First-principles data

r2SCAN gives Pd₃Cu₁₃ [Amm2] a plasma frequency of 6.48 eV, a rms Fermi velocity of 8.23 ×10⁵ m/s, a resistivity times mean free path of 9.97 ×10⁻¹⁶ Ω m², a lowest plasma frequency of 6.19 eV, a highest plasma frequency of 6.88 eV and a resistivity times mean free path along best axis of 9.11 ×10⁻¹⁶ Ω m².
r2SCAN predicts that CsCl-type GdCd has a plasma frequency of 4.11 eV, a rms Fermi velocity of 5.56 ×10⁵ m/s, a resistivity times mean free path of 17.5 ×10⁻¹⁶ Ω m² and a spin polarisation of current of -47 %.
r2SCAN predicts that Hf₃NiAl₃Ge₂ [P-62m] has a plasma frequency of 2.89 eV, a rms Fermi velocity of 3.75 ×10⁵ m/s, a resistivity times mean free path of 24.1 ×10⁻¹⁶ Ω m², a lowest plasma frequency of 1.84 eV, a highest plasma frequency of 3.30 eV and a resistivity times mean free path along best axis of 19.0 ×10⁻¹⁶ Ω m².
r2SCAN gives SrY₄S₆ [Cmcm] a plasma frequency of 2.75 eV, a rms Fermi velocity of 4.85 ×10⁵ m/s, a resistivity times mean free path of 33.5 ×10⁻¹⁶ Ω m², a lowest plasma frequency of 0.63 eV, a highest plasma frequency of 3.42 eV and a resistivity times mean free path along best axis of 22.8 ×10⁻¹⁶ Ω m².
r2SCAN gives Ca6Mg5Ga [Immm] a plasma frequency of 4.25 eV, a rms Fermi velocity of 5.60 ×10⁵ m/s, a resistivity times mean free path of 16.3 ×10⁻¹⁶ Ω m², a lowest plasma frequency of 3.99 eV, a highest plasma frequency of 4.38 eV and a resistivity times mean free path along best axis of 15.7 ×10⁻¹⁶ Ω m².
r²SCAN+rVV10 predicts that Ba₂PtBi₂ [C2/m] has a plasma frequency of 2.35 eV, a rms Fermi velocity of 4.37 ×10⁵ m/s, a resistivity times mean free path of 41.4 ×10⁻¹⁶ Ω m², a lowest plasma frequency of 1.29 eV, a highest plasma frequency of 3.43 eV and a resistivity times mean free path along best axis of 20.4 ×10⁻¹⁶ Ω m².
r2SCAN predicts that CrMnGaC [P63mc] has a plasma frequency of 1.11 eV, a rms Fermi velocity of 1.53 ×10⁵ m/s, a resistivity times mean free path of 70.2 ×10⁻¹⁶ Ω m², a lowest plasma frequency of 0.83 eV, a highest plasma frequency of 1.22 eV and a resistivity times mean free path along best axis of 58.3 ×10⁻¹⁶ Ω m².
r2SCAN gives SrPdZnGa [R3m] a plasma frequency of 4.72 eV, a rms Fermi velocity of 6.26 ×10⁵ m/s, a resistivity times mean free path of 17.9 ×10⁻¹⁶ Ω m², a lowest plasma frequency of 1.93 eV, a highest plasma frequency of 5.61 eV and a resistivity times mean free path along best axis of 13.6 ×10⁻¹⁶ Ω m².
r²SCAN+rVV10 gives Sc3Te2Se2 [C2/m] a plasma frequency of 2.85 eV, a rms Fermi velocity of 4.41 ×10⁵ m/s, a resistivity times mean free path of 27.8 ×10⁻¹⁶ Ω m², a lowest plasma frequency of 2.60 eV, a highest plasma frequency of 2.98 eV and a resistivity times mean free path along best axis of 24.2 ×10⁻¹⁶ Ω m².
r2SCAN predicts that Ti4FeNi [F-43m] has a plasma frequency of 1.25 eV, a rms Fermi velocity of 1.33 ×10⁵ m/s, a resistivity times mean free path of 45.2 ×10⁻¹⁶ Ω m² and a spin polarisation of current of -18 %.
r2SCAN gives Mn2FeRh [I-4m2] a plasma frequency of 3.74 eV, a rms Fermi velocity of 3.95 ×10⁵ m/s, a resistivity times mean free path of 16.0 ×10⁻¹⁶ Ω m², a lowest plasma frequency of 3.28 eV, a highest plasma frequency of 4.54 eV and a resistivity times mean free path along best axis of 11.8 ×10⁻¹⁶ Ω m².
r²SCAN+rVV10 predicts that La3PtSe2 [Immm] has a plasma frequency of 2.74 eV, a rms Fermi velocity of 3.11 ×10⁵ m/s, a resistivity times mean free path of 22.1 ×10⁻¹⁶ Ω m², a lowest plasma frequency of 2.26 eV, a highest plasma frequency of 3.49 eV and a resistivity times mean free path along best axis of 14.9 ×10⁻¹⁶ Ω m².